Simulation summary

Compound, Space group, Functional, Result
Ga4AlP4As, Imm2, TPSSh, theoretical band gap 2.06 eV
CdHg2Zn3S6, P3m1, Stillinger-Weber (force field), lowest optical phonon at the zone centre (negative if imaginary) 34.87 cm⁻¹